According to DFT-PBEsol, InGa2Al2As5 (Cm) (+2% uniaxial strain along [010]) has a mean electron mass of 0.04 electron masses.

At the DFT-PBE level, HfWN2 (Pmm2) shows a density of states within about 0.4 eV of the Fermi level of 0.077 states/eV per atom and an energy relative to the P-6m2 order with 25% unlike pairs of -63.52 meV/atom.

At the SevenNet-l3i5 (machine-learned potential) level, HfTa2W2C5 (Imm2) (under uniaxial strain of -1.2% in the [010] direction) shows a volume of 11.1 Å³ per atom.

According to rev-vdW-DF2, MoVS4 (P-6m2) (under uniaxial strain of +1% in the [1-100] direction) has a net moment of 0.12 μB per atom.

According to DFT-PBE, W2SO9 (Cmmm) (at p = 1.5 GPa) has a volume of 13.3 Å³ per atom.

According to DFT-PBEsol, Mg2ScGa3O8 (R-3m) (remark: doubtful) has a hole mass (harmonic mean over directions) of 1.972 m_e.

At the DFT-PBEsol level, ZnIrP2 (R3m) shows a volume of 18.6 Å³ per atom.

At the WC level, Pb3Ge2Si (P3m1) (at p = 1 GPa) shows a density of states within about 0.2 eV of the Fermi level of 0.152 states/eV per atom.

According to DFT-PBE, Y2Si3N4O3 melilite has a bulk modulus of 155 GPa.

According to DFT-PBEsol, TiCo6Si6 (P6/mmm) has a density of 6.391 g/cm³, a mean distance to the nearest neighbour of 2.340 Å, a lattice constant a of 4.805 Å, a lattice constant c of 7.407 Å and a mean distance from the Si site to its first shell of neighbours of 2.381 Å.

According to DFT-PBE, delta-tungsten mononitride (remark: without LO-TO splitting) has a top optical phonon of 456 cm⁻¹.

At the DFT-PBE level, ordered Si0.5Sn0.5 (I-4m2) shows a volume of 22.3 Å³ per atom.